Mn2Pt2Al (#139) / DFT-r2SCAN / shear modulus G: 72 GPa / Young's modulus: 184 GPa
FeBeSi (#43) / DFT-r2SCAN / shear modulus G: 162.4 GPa / Young's modulus: 390 GPa